Calculated properties

| Crystal | Space group | Theory | Energy of mixing from Ga2SeSTe and Al2SeSTe in the Cc structure [meV/atom] |
|---|---|---|---|
| triclinic ordered Al0.5Ga1.5SeSTe | P1, no. 1 | DFT-HSE06 | -3.334 |